DFT results

Ir_2 on clean Si(100)-p(2×2) with buckled dimers, minimum-energy geometry found, adsorbate–surface reaction allowed
functional: rev-vdW-DF2
remark: the same calculation in r2SCAN+rVV10 missed its lab check; an atom lies within the surface; may include a change of the surface itself; it reacts with the surface, and a lower structure may well be missing
−E<sub>form</sub> per atom of the adsorbed cluster, relative to isolated adatoms (positive = stable): 0.64 eV

Fe_6 cluster on the bare TiN(111) surface with Ti as the outermost layer, most favorable adsorption geometry found, cluster unreacted with the surface
functional: DFT-PBEsol
remark: the same calculation in r2SCAN+rVV10 missed its lab check; the slab's magnetism may be an artefact; its magnetic state differs between methods
−E<sub>form</sub> per atom of the adsorbed cluster, relative to isolated adatoms (positive = stable): 0.45 eV
binding energy of one atom to the rest of the adsorbed cluster, relative to an isolated adatom (positive if bound): 0.62 eV
E<sub>form</sub> per atom (vs. bulk metal): 0.53 eV
E<sub>b</sub> = (E<sub>slab</sub> + n E<sub>atom</sub> − E<sub>cluster</sub>/slab)/n: 5.13 eV
energy cost of dividing into two surface-bound clusters with 4 and 2 atoms: 0.89 eV
energy cost of dividing into two surface-bound clusters with 3 and 3 atoms: 0.85 eV

Mo_6 cluster on monolayer MoS<sub>2</sub>, most favorable adsorption geometry found, cluster unreacted with the surface
functional: DFT-PBEsol
remark: the same calculation in r2SCAN+rVV10 missed its lab check
−E<sub>form</sub> per atom of the adsorbed cluster, relative to isolated adatoms (positive = stable): 2.67 eV
E<sub>form</sub> per atom (vs. bulk metal): 2.47 eV
E<sub>b</sub> = (E<sub>slab</sub> + n E<sub>atom</sub> − E<sub>cluster</sub>/slab)/n: 4.65 eV
energy cost of dividing into two surface-bound clusters with 3 and 3 atoms: 5.51 eV

4-atom Ir nanocluster on the hydroxylated α-Al<sub>2</sub>O<sub>3</sub>(0001) surface carrying 15.3 bridging OH per nm², most favorable adsorption geometry found, cluster unreacted with the surface
functional: r2SCAN+rVV10
remark: this method missed its lab check
−E<sub>form</sub> per atom of the adsorbed cluster, relative to isolated adatoms (positive = stable): 2.65 eV
binding energy of one atom to the rest of the adsorbed cluster, relative to an isolated adatom (positive if bound): 3.96 eV
E<sub>form</sub> per atom (vs. bulk metal): 3.52 eV
E<sub>b</sub> = (E<sub>slab</sub> + n E<sub>atom</sub> − E<sub>cluster</sub>/slab)/n: 4.06 eV
energy cost of dividing into two surface-bound clusters with 2 and 2 atoms: 4.06 eV

a 4-atom Rh cluster on α-cristobalite SiO2(101) with 4.9 single silanols per nm², lowest form found, unreacted with the surface
functional: r2SCAN+rVV10
remark: this method missed its lab check; may include a change of the surface itself; rests on an intact structure that is metastable against reacting with the surface
−E<sub>form</sub> per atom of the adsorbed cluster, relative to isolated adatoms (positive = stable): 1.52 eV
binding energy of one atom to the rest of the adsorbed cluster, relative to an isolated adatom (positive if bound): 2.44 eV
E<sub>form</sub> per atom (vs. bulk metal): 3.00 eV
E<sub>b</sub> = (E<sub>slab</sub> + n E<sub>atom</sub> − E<sub>cluster</sub>/slab)/n: 2.79 eV
energy cost of dividing into two surface-bound clusters with 2 and 2 atoms: 3.42 eV

a 3-atom Ir cluster on Cu(111), lowest form found, unreacted with the surface
functional: DFT-PBEsol
remark: the same calculation in r2SCAN+rVV10 missed its lab check
−E<sub>form</sub> per atom of the adsorbed cluster, relative to isolated adatoms (positive = stable): 1.16 eV
binding energy of one atom to the rest of the adsorbed cluster, relative to an isolated adatom (positive if bound): 1.93 eV
E<sub>form</sub> per atom (vs. bulk metal): 2.32 eV
E<sub>b</sub> = (E<sub>slab</sub> + n E<sub>atom</sub> − E<sub>cluster</sub>/slab)/n: 6.06 eV

6-atom Mo nanocluster on ML h-BN, most favorable adsorption geometry found, cluster unreacted with the surface
functional: DFT-PBEsol
remark: the same calculation in r2SCAN+rVV10 missed its lab check
−E<sub>form</sub> per atom of the adsorbed cluster, relative to isolated adatoms (positive = stable): 3.99 eV
binding energy of one atom to the rest of the adsorbed cluster, relative to an isolated adatom (positive if bound): 5.72 eV
E<sub>form</sub> per atom (vs. bulk metal): 2.97 eV
E<sub>b</sub> = (E<sub>slab</sub> + n E<sub>atom</sub> − E<sub>cluster</sub>/slab)/n: 4.15 eV
energy cost of dividing into two surface-bound clusters with 4 and 2 atoms: 5.92 eV
energy cost of dividing into two surface-bound clusters with 3 and 3 atoms: 6.67 eV

6-atom Co cluster on bare Ta-terminated θ-TaN(0001), most favorable adsorption geometry found, cluster unreacted with the surface
functional: r2SCAN+rVV10
remark: this method missed its lab check; the program warned about an electronic state; the slab's magnetism may be an artefact
−E<sub>form</sub> per atom of the adsorbed cluster, relative to isolated adatoms (positive = stable): 0.09 eV
binding energy of one atom to the rest of the adsorbed cluster, relative to an isolated adatom (positive if bound): 0.20 eV
E<sub>b</sub> = (E<sub>slab</sub> + n E<sub>atom</sub> − E<sub>cluster</sub>/slab)/n: 4.88 eV
energy cost of dividing into two surface-bound clusters with 4 and 2 atoms: 0.65 eV
energy cost of dividing into two surface-bound clusters with 3 and 3 atoms: 0.75 eV

a 5-atom Mg cluster on monolayer WSe2, lowest form found, unreacted with the surface
functional: rev-vdW-DF2
remark: the same calculation in r2SCAN+rVV10 missed its lab check
−E<sub>form</sub> per atom of the adsorbed cluster, relative to isolated adatoms (positive = stable): 0.30 eV
binding energy of one atom to the rest of the adsorbed cluster, relative to an isolated adatom (positive if bound): 0.50 eV
E<sub>form</sub> per atom (vs. bulk metal): 0.81 eV
E<sub>b</sub> = (E<sub>slab</sub> + n E<sub>atom</sub> − E<sub>cluster</sub>/slab)/n: 0.56 eV
energy cost of dividing into two surface-bound clusters with 3 and 2 atoms: 0.58 eV

3-atom Co cluster on Ru(0001), with a full layer of H in fcc hollows, minimum-energy geometry found, adsorbate–surface reaction allowed
functional: RPBE
remark: the same calculation in r2SCAN+rVV10 missed its lab check; it reacts with the surface, and a lower structure may well be missing
−E<sub>form</sub> per atom of the adsorbed cluster, relative to isolated adatoms (positive = stable): 0.83 eV
E<sub>form</sub> per atom (vs. bulk metal): 1.00 eV
E<sub>b</sub> = (E<sub>slab</sub> + n E<sub>atom</sub> − E<sub>cluster</sub>/slab)/n: 3.35 eV